Calculated properties

Within PBEsol, Rh at the Si position (Rh(Si)) in zinc-blende GeSi (modeled as ordered, uncharged defect, 1 unpaired e⁻) (remark: rough, as its electronic state depends on the k-points) is found to have a minimum principal value of the onsite force-constant tensor Φii of the rhodium atom of 13.3 eV/Å², an intermediate principal value of the onsite force-constant tensor Φii of the rhodium atom of 13.3 eV/Å² and an on-site spring constant k_max of rhodium in the direction of greatest stiffness of 15.2 eV/Å².